Simulation summary

crystal & space group & case & theory & result \\
\hline
LiMgCd & Pnma & - & r2SCAN meta-GGA & ρ$_{calc}$ 4.03 g/cm^3; decomposition energy (negative if stable) 32 meV atom⁻¹; atomization energy per atom 1.63 eV atom⁻¹; Fermi-level density of states 0.36 per eV per atom \\
Li2CuN & P-3m1 & temperature: 300 & PET-OMAD, anharmonic (SCPH), at 300 K, on a structure that the potential relaxed and DFT didn't & equilibrium volume at 300 K (SCPH, MLIP) 10.90 Å3/atom \\
CaPt3P & P4mm & - & linear response in PBEsol & electron-phonon coupling strength 0.60 \\
AuScGeTe$_{3}$ & R3m & - & HSE06 hybrid DFT & calculated lowest direct bandgap 1.17 eV \\